Simulation summary

monoclinic hafnium oxide, interstitial carbon atom, q = 0, Nd = 1×10²⁰ cm⁻³, lattice parameters ordered a < b < c by r2SCAN + T-matrix and Boltzmann transport (remark: this method missed its lab check; the host's anharmonic force constants fit less well than usual; its structure depends on the supercell's size) -> lattice thermal conductivity along the a axis at 300 K 11.6 W/mK, phonon thermal conductivity in the b direction at 300 K 12.6 W/mK, lattice thermal conductivity perpendicular to the ab plane at 300 K 9.80 W/mK
β-gallium oxide (C2/m), gold substituting for gallium, octahedral Ga site, neutral charge state, defect concentration 1 × 10²⁰ cm⁻³, directionally averaged by PBEsol (partly with r2SCAN force constants) + T-matrix and Boltzmann transport (remark: the same calculation in r2SCAN missed its lab check) -> phonon thermal conductivity at 300 K with mean free paths limited to 20 nm by boundary scattering 4.99 W/mK, phonon thermal conductivity at 300 K with mean free paths limited to 100 nm by boundary scattering 7.59 W/mK, phonon thermal conductivity at 300 K with mean free paths limited to 1000 nm by boundary scattering 11.1 W/mK
carbon (C) (Fd3̄m), interstitial iron atom, charge state +2, free-carrier scattering neglected, defect concentration 1 × 10²⁰ cm⁻³ by r2SCAN + T-matrix and Boltzmann transport (remark: this method missed its lab check on dopants that give free carriers) -> phonon thermal conductivity at 300 K with mean free paths limited to 20 nm by boundary scattering 53.3 W/mK, phonon thermal conductivity at 300 K with mean free paths limited to 100 nm by boundary scattering 113 W/mK, phonon thermal conductivity at 300 K with mean free paths limited to 1000 nm by boundary scattering 169 W/mK
wurtzite ZnO (P63mc), N on O's site, neutral, 1 unpaired electron, 1e20 defects/cm³, averaged over directions by r2SCAN + T-matrix and Boltzmann transport (remark: this method missed its lab check; leaves out scattering by the defect's spin or reorientation; the change in the bonds probably reaches beyond the atoms calculated) -> LTC at 300 K with the defect modelled solely by its mass difference ΔM 48.1 W/mK, LTC at 300 K with the defect modelled solely by changes in interatomic force constants 41.8 W/mK
beta-silicon nitride, phosphorus substituting for silicon, charge state -3, off-site P (interstitial–vacancy-like), free-carrier scattering neglected, defect concentration 1×10²⁰ cm⁻³, directionally averaged by PBEsol (partly with r2SCAN force constants) + T-matrix and Boltzmann transport (remark: the same calculation in r2SCAN missed its lab check on dopants that give free carriers; the defect's scattering is probably a little low; may not be converged in the phonon mesh; this method makes the pure crystal's conductivity far too high) -> phonon thermal conductivity at 300 K with mean free paths limited to 20 nm by boundary scattering 14.2 W/mK, phonon thermal conductivity at 300 K with mean free paths limited to 100 nm by boundary scattering 24.7 W/mK, phonon thermal conductivity at 300 K with mean free paths limited to 1000 nm by boundary scattering 43.0 W/mK
3C-SiC (F-43m), Re on C's site, charge +1, 2 unpaired electrons, Re relaxed off the site, no free-carrier scattering, 1e20 defects/cm³ by PBEsol (partly with r2SCAN force constants) + T-matrix and Boltzmann transport (remark: the same calculation in r2SCAN missed its lab check on dopants that give free carriers; the defect's scattering is probably a little low; leaves out scattering by the defect's spin or reorientation; from a small supercell, whose images affect the defect strongly) -> LTC at 300 K with the defect modelled solely by changes in interatomic force constants 238 W/mK
wurtzite gallium nitride (P6₃mc), rhenium substituting for gallium, 1 × 10^20 defects per cm^3, each with charge +2 and 2 unpaired electrons, no phonon scattering by free carriers by PBEsol (partly with r2SCAN force constants) + T-matrix and Boltzmann transport (remark: the same calculation in r2SCAN missed its lab check on dopants that give free carriers; the defect's scattering is probably a little low; leaves out scattering by the defect's spin or reorientation; from a small supercell, whose images affect the defect strongly) -> in-plane (⊥ c) lattice thermal conductivity at 300 K 85.3 W/mK, lattice thermal conductivity along the c axis at 300 K 79.0 W/mK
cubic BAs (F-43m), S on As's site, neutral, 1 unpaired electron by HSE06 (partly with r2SCAN force constants) + T-matrix and Boltzmann transport (remark: the same calculation in r2SCAN missed its lab check; leaves out scattering by the defect's spin or reorientation; from a small supercell, whose images affect the defect strongly; the force constants are rough) -> lattice heat conductivity for 1 × 10¹⁷ defects per cubic centimetre at 300 K 1600 W/mK, κph (T = 300 K, n_def = 1 × 10¹⁸ cm⁻³) 1390 W/mK, κ_lat(300 K) at a defect concentration of 1×10¹⁹ cm⁻³ 655 W/mK, lattice thermal conductivity κL (300 K, 1e20 defects/cm³) 174 W/mK, κ_lat(300 K) at a defect concentration of 1×10²¹ cm⁻³ 57.7 W/mK
indium gallium zinc oxide (ZnInGaO₄) (R3m), manganese substituting for gallium, ordered model, q = 0, 4 unpaired e⁻, defect density 1e20 cm⁻³, orientational average by PBEsol (partly with r2SCAN force constants) + T-matrix and Boltzmann transport (remark: the same calculation in r2SCAN missed its lab check; leaves out scattering by the defect's spin or reorientation; the real, disordered material conducts heat much less well) -> phonon thermal conductivity at 300 K with mean free paths limited to 20 nm by boundary scattering 5.31 W/mK, phonon thermal conductivity at 300 K with mean free paths limited to 100 nm by boundary scattering 9.43 W/mK, phonon thermal conductivity at 300 K with mean free paths limited to 1000 nm by boundary scattering 15.8 W/mK
cubic boron phosphide, interstitial nitrogen atom, charge state -1, free-carrier scattering neglected, defect concentration 1 × 10²⁰ cm⁻³ by HSE06 (partly with r2SCAN force constants) + T-matrix and Boltzmann transport (remark: the same calculation in r2SCAN missed its lab check on dopants that give free carriers; may not be converged in the phonon mesh; from a small supercell, whose images affect the defect strongly; rough, as an atom is too loosely held to be harmonic) -> lattice thermal conductivity at 300 K with defect scattering from force-constant changes only (defect mass neglected) 256 W/mK
wurtzite aluminum nitride (P6₃mc), carbon substituting for nitrogen, C relaxed into a vacancy–C_i-like complex with q = +5, phonon–electron scattering omitted, directional avg. by r2SCAN + T-matrix and Boltzmann transport (remark: this method missed its lab check on dopants that give free carriers; the defect's scattering is probably a little low; rough, as it's largely extrapolated to long waves) -> κ_lat(300 K) at a defect concentration of 1×10²¹ cm⁻³ 29.6 W/mK
α-Al2O3 (R-3c), S on O's site, charge +4, S relaxed off the site, like an interstitial beside a vacancy, no free-carrier scattering, 1e20 defects/cm³, averaged over directions by HSE06 (partly with r2SCAN force constants) + T-matrix and Boltzmann transport (remark: the same calculation in r2SCAN missed its lab check on dopants that give free carriers; the defect's scattering is probably a little low) -> LTC at 300 K with the defect modelled solely by changes in interatomic force constants 23.3 W/mK
zinc-blende boron nitride, interstitial iron atom, charge state +1, 1 unpaired electron, free-carrier scattering neglected by r2SCAN + T-matrix and Boltzmann transport (remark: this method missed its lab check on dopants that give free carriers; the defect's scattering is probably a little low; leaves out scattering by the defect's spin or reorientation; rough, as it's largely extrapolated to long waves; rough, as an atom is too loosely held to be harmonic) -> κ_lat(300 K) at a defect concentration of 1×10²¹ cm⁻³ 26.1 W/mK
ZB gallium arsenide, interstitial boron atom, charge state -1, free-carrier scattering neglected, defect concentration 1 × 10²⁰ cm⁻³ by HSE06 (partly with r2SCAN force constants) + T-matrix and Boltzmann transport (remark: the same calculation in r2SCAN missed its lab check on dopants that give free carriers; the defect's scattering is probably a little low; from a small supercell, whose images affect the defect strongly) -> lattice thermal conductivity at 300 K with defect scattering from force-constant changes only (defect mass neglected) 16.6 W/mK
zinc-blende InP (F-43m), Ba on In's site, charge -1, no free-carrier scattering by r2SCAN + T-matrix and Boltzmann transport (remark: this method missed its lab check on dopants that give free carriers; the defect's scattering is probably a little low; rough, as an atom is too loosely held to be harmonic; its structure depends on the supercell's size) -> lattice heat conductivity for 1 × 10¹⁷ defects per cubic centimetre at 300 K 63.6 W/mK, κph (T = 300 K, n_def = 1 × 10¹⁸ cm⁻³) 59.8 W/mK, κ_lat(300 K) at a defect concentration of 1×10¹⁹ cm⁻³ 42.5 W/mK, lattice thermal conductivity κL (300 K, 1e20 defects/cm³) 18.1 W/mK, κ_lat(300 K) at a defect concentration of 1×10²¹ cm⁻³ 5.72 W/mK
wurtzite indium nitride, carbon substituting for nitrogen, charge state 0, 1 unpaired electron, defect density 1e20 cm⁻³, isotropic average by HSE06 (partly with r2SCAN force constants) + T-matrix and Boltzmann transport (remark: the same calculation in r2SCAN missed its lab check; leaves out scattering by the defect's spin or reorientation; rough, as its electronic state depends on the k-points) -> LTC at 300 K with the defect modelled solely by its mass difference ΔM 132 W/mK, LTC at 300 K with the defect modelled solely by changes in interatomic force constants 48.8 W/mK
rutile SnO2 (P42/mnm), Cu on Sn's site, charge -1, 2 unpaired electrons, no free-carrier scattering, 1e20 defects/cm³, averaged over directions by PBEsol (partly with r2SCAN force constants) + T-matrix and Boltzmann transport (remark: the same calculation in r2SCAN missed its lab check on dopants that give free carriers; the defect's scattering is probably a little low; leaves out scattering by the defect's spin or reorientation) -> phonon thermal conductivity at 300 K with mean free paths limited to 20 nm by boundary scattering 9.76 W/mK, phonon thermal conductivity at 300 K with mean free paths limited to 100 nm by boundary scattering 17.5 W/mK, phonon thermal conductivity at 300 K with mean free paths limited to 1000 nm by boundary scattering 26.4 W/mK
AlSb (F-43m), interstitial Zn, neutral by r2SCAN + T-matrix and Boltzmann transport (remark: this method missed its lab check) -> lattice heat conductivity for 1 × 10¹⁷ defects per cubic centimetre at 300 K 62.6 W/mK, κph (T = 300 K, n_def = 1 × 10¹⁸ cm⁻³) 61.0 W/mK, κ_lat(300 K) at a defect concentration of 1×10¹⁹ cm⁻³ 50.4 W/mK, lattice thermal conductivity κL (300 K, 1e20 defects/cm³) 25.5 W/mK, κ_lat(300 K) at a defect concentration of 1×10²¹ cm⁻³ 9.13 W/mK